Formula & Method & Remark & log10 k$_{fwd}$ (s⁻¹) at 200 °C & log10 k$_{fwd}$ (s⁻¹) at 300 °C & log10 k$_{fwd}$ (s⁻¹) at 400 °C & log₁₀(k_−1/s⁻¹), reverse step, per site with θ = 1 for each reacting adsorbate, T = 300 °C \\
\hline
the reaction SiHCH3* → CH3* + SiH* on Si-terminated CoSi2(111) & harmonic transition-state theory on optB88-vdW//rev-vdW-DF2 & the same calculation in rev-vdW-DF2 missed its lab check on barriers & -2.0 & 0.5 & 2.2 & 2.8 \\